Computed values

We ran PBEsol on interstitial F in alpha-Al2O3 (space group R-3c) (charge -1) and found that its d_F–Al (2 nearest Al) is 1.81 Å, its radial force constant k_r between F and each of its 2 nearest Al neighbours is 6.7 eV/Å², its d_F–O (6 nearest O) is 2.19 Å and its radial force constant k_r between F and each of its 6 nearest O neighbours is 8.9 eV/Å².
When dimethylbis(methylcyclopentadienyl)hafnium adsorbed on hydroxylated monoclinic ZrO2(-111), with 4.5 bridging OH per nm² (1.33 nm² cell) is calculated with transition-state theory on r²SCAN+rVV10 (remark: not checked against measurements), the Arrhenius activation energy of molecular desorption at 250 °C is 1.01 eV, the log10 of the prefactor of molecular desorption in s⁻¹ at 250 °C is 17.9, the common logarithm of k_des in s⁻¹ for the molecularly adsorbed species leaving intact at 150 °C is 5.8, the common logarithm of k_des in s⁻¹ for the molecularly adsorbed species leaving intact at 250 °C is 8.1, the common logarithm of k_des in s⁻¹ for the molecularly adsorbed species leaving intact at 350 °C is 9.7 and the common logarithm of k_des in s⁻¹ for the molecularly adsorbed species leaving intact at 450 °C is 10.8.
We ran RPBE//rev-vdW-DF2 on surface decomposition of CH3CH* to CH2CH* + H* on the Si termination of NiSi2(111) and found that its activation energy (E_a) relative to the adsorbed reactant state is 0.59 eV.
When 2H-MoSe2 (P63/mmc) with Ta on 2% of the Mo sites (3.2×10²⁰ cm⁻³) (bulk layered crystal, periodic array of neutral dopants, at the undoped r2SCAN+rVV10 lattice, no spin-orbit coupling) is calculated with TASK on r²SCAN+rVV10 geometries (remark: not checked against measurements), the energy of the conduction valley at 0.25 of the way from K to H relative to the band edge (undoped host) is 0.032 eV, the change on doping in the energy of the conduction valley at 0.25 of the way from K to H relative to the band edge is 0.006 eV, the depth of the valence valley at K below the valence band edge (undoped host) is 0.330 eV and the change on doping in the depth of the valence valley at K below the valence band edge is -0.044 eV.
When one impact of a neutral 14.3 eV Xe atom on Pt(111) without adsorbates (45° off-normal incidence, aimed along a line 1.53 Å from one top-layer Pt atom and 1.54 Å from another, substrate temperature 0 K, depths relative to the highest substrate atom, negative above it) is calculated with r²SCAN molecular dynamics (remark: one trajectory, not a mean), the E_kin of the projectile at 1.3 fs is 14.36 eV, the E_kin of the projectile at 16.5 fs is 14.40 eV, the E_kin of the projectile at 30.6 fs is 14.42 eV, the E_kin of the projectile at 44.8 fs is 14.32 eV, the E_kin of the projectile at 59 fs is 13.92 eV and the E_kin of the projectile at 73.6 fs is 12.17 eV.
When the reaction WClBr3(g) + e⁻ → WClBr2⁺(g) + Br⁻(g) + e⁻ is calculated with PBE0-D3(BJ)//ωB97X-D3(BJ) (remark: not checked against measurements; a ground state's spin is unsure), the reaction threshold energy from thermochemistry at 0 K is 8.06 eV.
We ran PBEsol on the band of the antisymmetric N-H stretch of NH2 bonded to Si (one mode per cell) at the reacting site after the step N-H* + MoF6 → N-MoF5* + HF on β-Si3N4(0001) with 6.0 NH2 and 6.0 NH per nm² (1.5 nm² cell) (remark: not checked against measurements; the product may have lower forms; rough, from few k-points) and found that its in-plane infrared intensity I_x + I_y per cell is 63 km/mol.
When the gas-phase dissociative electron attachment e⁻ + Si(NMe2)3(OH) → Si(NMe2)2(OH) + NMe2⁻ is calculated with ωB97M-V//ωB97X-D3(BJ) (remark: not checked against measurements), the reaction threshold energy from thermochemistry at 0 K is 3.89 eV.